With SevenNet-l3i5 (machine-learned potential), we obtain for sulfur substituting for nitrogen (next to 6 Ta) in trigonal Nb₄Ta₂C₃N₃ (P3̄m1, #164) (substituted fraction x = 1/12) a substitutional energy of 1.48 eV.
Calculations on hafnium substituting for yttrium in tetragonal In₆YCa (P4/mmm, #123) (substituted fraction x = 1/4) with SCAN+rVV10 (remark: doubtful: it includes the strain energy of another functional's geometry) yield a substitutional energy of 1.72 eV.
Calculations on niobium substituting for tungsten in tetragonal WV₃ (P4/mmm, #123) (substituted fraction x = 1/8) with MACE-MPA-0 (machine-learned potential) yield a substitutional energy of 0.39 eV.
With DFT (PBEsol), we obtain for antimony substituting for lead (site 2 of 2) in monoclinic TiPbO₃ (C2/c, #15) (substituted fraction x = 1/8) a substitutional energy of 1.43 eV.